{"compound": "AgClSb₂Se₃", "space_group": "P2₁/m", "method": "HSE06 with spin-orbit coupling", "calculated band gap [eV]": 0.81}